Simulation summary

We ran DFT-r2SCAN on Mg2Zr3Zn2 in I4/mmm and found that its shear modulus is 38 GPa and its modulus of elasticity is 98 GPa.
We ran DFT-r2SCAN on the (20-1) face of tin niobium oxide SnNbO4 in Cm, no. 8 (remark: may be polar) and found that its E_surf is 0.75 J/m².